First-principles data

CoKS3Zr (P21/m, monoclinic) / r2SCAN / net spin moment 0.00 μB/atom
CrHfN2 (I41/amd, tetragonal) / r2SCAN / average Bader volume of Cr 8.7 Å3 / average Bader volume of Hf 10.3 Å3 / average Bader volume of N 11.6 Å3